First-principles data

Within DFT-PBEsol, the indium aluminum nitride InAlN2 in P-4m2, no. 115 (P = 3 GPa) (remark: doubtful) is found to have a mean electronic relative permittivity of 6.268, a mean lattice thermal conductivity at 300 K of 112.1 W/(m K), a lattice thermal conductivity across the c axis at 300 K of 126.4 W/(m K), a lattice thermal conductivity along the c axis at 300 K of 83.43 W/(m K), a mean lattice thermal conductivity at 300 K with a single isotope of each element of 113.5 W/(m K) and a long-wavelength refractive index (mean over directions) of 2.504.
Within MACE-MPA-0 (machine-learned potential), SrMg3S4 in Cmmm is found to have a shear modulus (Hill average) of 38.95 GPa, a Young's modulus (Hill average) of 97.59 GPa, a Poisson's ratio (Hill average) of 0.253, a longitudinal speed of sound in a polycrystal of 6.315 km/s, a transverse speed of sound in a polycrystal of 3.632 km/s and an elastic Debye temperature of 440.2 K.
LaYTl2Te3S in Pm, no. 6 was studied in PET-MAD-S 1.6 (machine-learned potential), where its bulk modulus equals 27 GPa.
Sc4Se5S in Pm was studied in hybrid DFT (HSE06), where its lattice constant a equals 6.675 Å, its lattice constant b equals 3.842 Å, its lattice constant c equals 9.755 Å, its density equals 4.142 g/cm³, its mean distance to the nearest neighbour equals 2.612 Å and its β of the conventional cell equals 103.5 °.
Ca3Y in Pm-3m was studied in hybrid DFT (HSE06), where its density of states within about 0.2 eV of the Fermi level equals 0.782 states/eV per atom and its mean Fermi velocity equals 5.367 10⁵ m/s.
La4YSi2O12 in Cm, no. 8 was studied in SevenNet-0 (machine-learned potential), where its highest zone-centre vibration of the computed cell equals 661.6 cm⁻¹.
Within SevenNet-l3i5 (machine-learned potential), InGa2N3 in P3m1 (-1.2% biaxial strain in the (0001) plane) is found to have a volume of 13.0 Å³/atom.
the nickel palladium zinc arsenide NiPdZn2As2 in P-4m2, no. 115 (+1.5% uniaxial deformation along [100], cell otherwise fixed) was studied in hybrid DFT (HSE06), where its density of states within about 0.2 eV of the Fermi level equals 0.215 states/eV per atom, its energy relative to the unstrained cell equals 1.709 meV/atom and its uniaxial stress, positive in tension equals 2.287 GPa.
Within DFT (r2SCAN), the cesium palladium copper chloride Cs2PdCuCl6 in I4/mmm, no. 139 is found to have an energy of formation of -1.38 eV/atom.
In4GaAl3Sb8 in I-4m2 was studied in DFT-PBEsol, where its volume equals 31.7 Å³/atom.
Within r²SCANh, GaAlAsSb in Pmm2, no. 25 is found to have a calculated band gap of 0.88 eV.
Within r²SCAN+rVV10, intermetallic HfZrCu in P4/mmm, no. 123 (fixed HfTiCu cell) is found to have a density of states within about 0.2 eV of the Fermi level of 0.460 states/eV per atom.
Within HSE12s, intermetallic LaPt3Al2 in P6/mmm, no. 191 (+2.25% [0001]/[11-20] shear strain) is found to have a calculated band gap of 0.00 eV.
Te2Se in R3m, no. 160 (-2.4% (0001) biaxial strain) was studied in rev-vdW-DF2, where its calculated smallest direct gap equals 0.657 eV.
Within PBEsol+DMFT, intermetallic V2Sn in I4/mmm, no. 139 (+1% (100) biaxial strain) is found to have a calculated band gap of 0.00 eV.
intermetallic SrScIn in P4/nmm, no. 129 was studied in DFT-PBEsol, where its bulk modulus equals 36 GPa.
Within DFT (r2SCAN), intermetallic ZnHfPtPd in F-43m, no. 216 (fixed MgHfPtPd cell) is found to have a density of states within about 0.2 eV of the Fermi level of 0.487 states/eV per atom, a mean Fermi velocity of 6.237 10⁵ m/s, a Drude plasma energy (mean over directions) of 5.617 eV and a resistivity times mean free path, ρλ (mean over directions) of 10.27 10⁻¹⁶ Ω m².
Within SevenNet-l3i5 (machine-learned potential), intermetallic Sc2TiGa in P4/mmm, no. 123 is found to have a shear modulus (Hill average) of 17.61 GPa, a Young's modulus (Hill average) of 48.87 GPa, an elastic constant C11 of 105.6 GPa, an elastic constant C12 of 61.37 GPa, an elastic constant C13 of 65.57 GPa and an elastic constant C33 of 72.44 GPa.
Within hybrid DFT (HSE06), intermetallic YRhCuZn in F-43m, no. 216 is found to have a volume of 17.0 Å³/atom.
VWCN in P3m1, no. 156 (+1.6% uniaxial deformation along [11-20], cell otherwise fixed) was studied in DFT (r2SCAN), where its mean distance to the nearest neighbour equals 2.131 Å, its shortest distance from N to its first shell of neighbours equals 2.138 Å and its longest distance from N to its first shell of neighbours equals 2.166 Å.
Within r²SCAN+D3(BJ), BaSrCd2O2S2 in P3m1, no. 156 is found to have an energy of formation of -1.95 eV/atom.
intermetallic ScFe in Pm-3m, no. 221 was studied in hybrid DFT (HSE06), where its density of states within about 0.2 eV of the Fermi level equals 0.986 states/eV per atom, its spin polarisation near the Fermi level equals -49.89 % and its largest spin moment on one atom equals 3.040 μB.
Within OFR2, BaSrTiNbO6 in F-43m, no. 216 (remark: doubtful: it includes the strain energy of another functional's geometry) is found to have an energy of formation of -3.16 eV/atom.
Ge2BiNbO6 in R3, no. 146 was studied in rVV10, where its lowest optical phonon at the zone centre (negative if imaginary) equals 43.86 cm⁻¹.